Simulation summary

formula, space group, system, method, result
hexagonal La2Pd2GaAs, #187, -, rev-vdW-DF2, energy of formation -1.00 eV/atom
hexagonal In3AlO6, #187, +0.8% uniaxial strain along [11-20], MACE-MPA-0 (machine-learned potential), volume 12.7 Å³/atom